Computed values

Calculations on Ca5Cu2Rh2O12 in P1 with r²SCAN+U yield a Bader volume averaged over Ca sites of 11.6 Å3, a Bader volume averaged over Cu sites of 11.2 Å3, a Bader volume averaged over Rh sites of 9.9 Å3 and a Bader volume averaged over O sites of 13.6 Å3. Calculations on RbAg2Br6 in C2/m with r²SCAN+rVV10 yield a Bader volume averaged over Rb sites of 27.8 Å3, a Bader volume averaged over Ag sites of 21.6 Å3 and a Bader volume averaged over Br sites of 36.6 Å3. Calculations on Sr2Pt3Al4Si in P-4m2 with r²SCAN yield a Bader volume averaged over Sr sites of 17.7 Å3, a Bader volume averaged over Pt sites of 34.4 Å3, a Bader volume averaged over Al sites of 8.3 Å3 and a Bader volume averaged over Si sites of 25.4 Å3. With r²SCAN+rVV10, we obtain for C21H16O3 in P21 a Bader volume averaged over C sites of 9.8 Å3, a Bader volume averaged over H sites of 6.2 Å3 and a Bader volume averaged over O sites of 16.6 Å3. With r²SCAN, we obtain for BaSrCuSi3 in Fmmm a Bader volume averaged over Ba sites of 26.6 Å3, a Bader volume averaged over Sr sites of 20.2 Å3, a Bader volume averaged over Cu sites of 20.0 Å3 and a Bader volume averaged over Si sites of 25.7 Å3. With r²SCAN, we obtain for CaCuSn in P-6m2 a Bader volume averaged over Ca sites of 14.2 Å3, a Bader volume averaged over Cu sites of 21.5 Å3 and a Bader volume averaged over Sn sites of 32.3 Å3. With r²SCAN, we obtain for ScFeRuSi2 in I-4m2 a Bader volume averaged over Sc sites of 11.2 Å3, a Bader volume averaged over Fe sites of 12.4 Å3, a Bader volume averaged over Ru sites of 19.5 Å3 and a Bader volume averaged over Si sites of 15.9 Å3. Calculations on La2MgPd4Ge3 in P-4m2 with r²SCAN yield a Bader volume averaged over La sites of 22.1 Å3, a Bader volume averaged over Mg sites of 6.4 Å3, a Bader volume averaged over Pd sites of 22.5 Å3 and a Bader volume averaged over Ge sites of 19.0 Å3. Calculations on V2Br3Cl in C2/m with r²SCAN+U+rVV10 yield a Bader volume averaged over V sites of 11.8 Å3, a Bader volume averaged over Br sites of 32.2 Å3 and a Bader volume averaged over Cl sites of 28.6 Å3. With r²SCAN+rVV10, we obtain for C12H14N2O3S in P-1 a Bader volume averaged over C sites of 9.7 Å3, a Bader volume averaged over H sites of 6.2 Å3, a Bader volume averaged over O sites of 16.6 Å3, a Bader volume averaged over N sites of 14.9 Å3 and a Bader volume averaged over S sites of 4.2 Å3. With r²SCAN, we obtain for Ga5P3Te2S in Pmm2 a Bader volume averaged over Ga sites of 15.6 Å3, a Bader volume averaged over P sites of 26.6 Å3, a Bader volume averaged over Te sites of 36.0 Å3 and a Bader volume averaged over S sites of 29.9 Å3. With r²SCAN, we obtain for TiNiRhSn in I-4m2 a Bader volume averaged over Ti sites of 9.9 Å3, a Bader volume averaged over Ni sites of 13.6 Å3, a Bader volume averaged over Rh sites of 18.9 Å3 and a Bader volume averaged over Sn sites of 17.3 Å3.